Calculated properties

Calculations on tetragonal Mg2GeSiN4 [No. 82] (under 5 GPa) with DFT-PBEsol yield a volume of 10.9 Å³/atom.

With DFT-PBEsol, we obtain for monoclinic TiIrSi2 [No. 11] (ε_[001] = +0.75%, uniaxial) a largest Ti–ligand distance in the first coordination shell of 2.656 Å and an average strain perpendicular to the loading direction of -0.255 %.

Calculations on hexagonal NbSSe [No. 187] with PBE+D3(BJ) yield a volume of 19.9 Å³/atom.

With DFT-r2SCAN, we obtain for monoclinic VMo3Te2S6 [No. 6] (ε_[100] = +0.8%, uniaxial) a DOS near E_F (about ±0.4 eV) of 0.348 states/eV per atom.

With DFT-PBEsol, we obtain for IrSn2 [Fm-3m] (at 3 GPa) (remark: without LO-TO splitting) a highest-frequency Γ mode without LO–TO splitting of 159 cm⁻¹.

Calculations on trigonal MgZn2S3 [No. 156] (under 2 GPa) with MACE-MPA-0 (machine-learned potential) yield a volume of 20.6 Å³/atom.

With HSE06@PBE, we obtain for SnMgSe2 [P4mm] a theoretical direct band gap of 1.250 eV.

With DFT-r2SCAN, we obtain for YSc2N3 [I4/mmm] a volume of 12.6 Å³/atom.

Calculations on tetragonal Nb2W2CN [No. 99] with DFT-PBE yield a DOS near E_F (about ±0.2 eV) of 0.354 states/eV per atom.

Calculations on rhombohedral TaNbCo4 [No. 166] with DFT-PBEsol yield a unit cell dimension a of 4.692 Å, a c of 22.99 Å, a crystal density of 11.58 g/cm^3, a mean nearest-neighbour (NN) spacing of 2.479 Å, a shortest center-to-vertex distance in the Ta coordination polyhedron of 2.747 Å and a largest Ta–ligand distance in the first coordination shell of 2.885 Å.

With SevenNet-0 (machine-learned potential), we obtain for monoclinic YScGa2O6 [No. 14] a volume of 12.1 Å³/atom.

Calculations on cubic CoCu2 [No. 225] with DFT-PBEsol yield an avg. Fermi velocity v_F of 1.521 10⁵ m/s, a spin polarization P close to the Fermi level of -79.22 % and a largest atomic spin magnetic moment of 1.442 μ_B.